Simulation summary

corundum-type Ga₂O₃, F substitutional on O (F_O), defect charge +1, conc. 1E20 cm-3, temp. 300 K, relaxation-time approx., w/o free-carrier scattering
functional: r2SCAN + T-matrix and Boltzmann transport
remark: this method missed its lab check on dopants that give free carriers; the defect's scattering is probably a little low
frequency below which phonons carry 50% of the heat: 2.6 THz
MFP at the 50% point of the phonon thermal conductivity accumulation function: 68 nm

InP, Hf substitutional on In (Hf_In), defect charge +1, conc. 1E20 cm-3, temp. 300 K, relaxation-time approx., w/o free-carrier scattering
functional: r2SCAN + T-matrix and Boltzmann transport
remark: this method missed its lab check on dopants that give free carriers; the defect's scattering is probably a little low
frequency below which phonons carry 50% of the heat: 1.3 THz
MFP at the 50% point of the phonon thermal conductivity accumulation function: 310 nm

4H-SiC, Ge substitutional on C (Ge_C), 4H structure, defects on C(h) at 1 × 10²⁰ cm⁻³, charge +2, 2 unpaired spins, phonon scattering by carriers excluded, 300 K, BTE-RTA
functional: r2SCAN + T-matrix and Boltzmann transport
remark: this method missed its lab check on dopants that give free carriers; the defect's scattering is probably a little low; leaves out scattering by the defect's spin or reorientation; rough, as its electronic state depends on the k-points; the force constants are rough; sensitive to a small gap between the defect's levels
frequency below which phonons carry 50% of the heat: 2.2 THz
MFP at the 50% point of the phonon thermal conductivity accumulation function: 1500 nm

cubic diamond (C), Fe interstitial defect (Feᵢ), net charge -1, 1 unpaired e⁻, 1E20 defects/cc, temperature 300 K, relaxation-time approx., free-carrier scattering omitted
functional: r2SCAN + T-matrix and Boltzmann transport
remark: this method missed its lab check on dopants that give free carriers; leaves out scattering by the defect's spin or reorientation; rough, as its spin state depends on the k-points
frequency below which phonons carry 50% of the heat: 10 THz
MFP at the 50% point of the phonon thermal conductivity accumulation function: 71 nm